Computed values

cobalt arsenide Co₂As (P-62m), Si replacing As (Si(As)) (site 1 of 2), substitution level 1/9 by PBEsol => substitution energy -0.87 eV
(10-10) hexagonal ZrO surface, d_slab = 7.6 Å by v2-sregTM => average DOS within approximately ±0.2 eV of the Fermi level 0.581 states/eV per atom
SbBrCl₃ (P1), Te replacing Br (Te(Br)) (site 1 of 2), substitution level 1/6 by HSE06+D3(BJ) (remark: doubtful) => calculated max. energy gap near E_F 1.770 eV
lanthanum niobium silicide LaNbSi₃ (P6₃/mmc) by HSE06 => average DOS within approximately ±0.4 eV of the Fermi level 0.327 states/eV per atom
In2Ga3As3Sb2 (Cm), (010) surface, 8.5 Å film by r2SCAN => electron affinity (EA) 3.78 eV
manganese tin oxide Mn₄SnO₈ (C2/m), neutral O vacancy (V(O)) (site 3 of 3), simulation box of 26 atoms by PBEsol+DMFT (remark: not the ground state) => largest screened d-shell local moment in the paramagnetic phase 4.707 μB, maximum equal-time d-shell moment 4.740 μB
Pd-Ni-In compound PdNi₄In (F-43m), Sn replacing In (Sn(In)), substitution level 1/4 by HSE06 => average DOS within approximately ±0.4 eV of the Fermi level 0.603 states/eV per atom
MgZnO2 (P4/nmm), Cu substituting for Zn, 1 in 8 by RS-DDH => calculated E_gap (HOMO-LUMO) 4.121 eV, cell spin magnetic moment 1 μB, highest spin magnetic moment among all atomic sites 0.760 μB
Sn2Ge3SeTe4 (R3m) by PET-OMAD-S (machine-learned potential) => volume per atom 27.0 Å³/atom
Ga4Al4Te3Se5 (P3m1), neutral Te vacancy (site 2 of 3), 48-atom cell by HSE06+D3(BJ) => calculated max. energy gap near E_F 0.571 eV, calculated E_gap (HOMO-LUMO) 0.571 eV
Y2MnNi4P3 (P-4m2) by HSE12s => average DOS within approximately ±0.4 eV of the Fermi level 0.349 states/eV per atom, electron spin polarization in an energy window around E_F 2.47 %, highest spin magnetic moment among all atomic sites 4.305 μB
SrGeF, slab model of the (11-20) surface, thickness: approx. 8 Å, indexing: ordered cell, substitution: Si for outermost Ge by rMS-RPBEl => electron affinity (EA) 2.65 eV
Mg2LaNbN4 (Pmn21), Pr substituting for La, 1 in 4 by PBEsol => cell length a 7.370 Å, b-axis length 5.948 Å, length of lattice vector c 5.379 Å, average distance from the impurity site to the 4 nearest atoms 2.354 Å, volume change per atom -0.600 %
lanthanum tantalum germanide LaTaGe (P4/nmm) by PBEsol => average DOS within approximately ±0.4 eV of the Fermi level 0.730 states/eV per atom
thallium gold oxide TlAu₃O₆ (C2/m) by rVV10 => average electron effective mass 1.67 m₀
magnesium hafnium platinum antimonide MgHfPt₂Sb₂ (I-42d), (110) surface plane, d_slab = 4.5 Å by PBEsol => electron affinity (EA) 4.03 eV